Computed values

At the rev-vdW-DF2 level, a 6-atom In cluster on Si(111), with one H on each top Si atom (unreacted with the surface) (remark: the same calculation in r2SCAN+rVV10 missed its lab check; a larger cell may hold a lower, longer shape; the flat form may be barely stable, or a saddle) shows an energy of the heaped or upright form less the flat-lying form of -0.57 eV.
According to rev-vdW-DF2, the AlN(10-10)-supported Mn_4 cluster (bare support) (unreacted with the surface) (remark: the same calculation in r2SCAN+rVV10 missed its lab check; its magnetic state differs between methods; the flat form isn't level) has an energy of the heaped or upright form less the flat-lying form of 0.59 eV.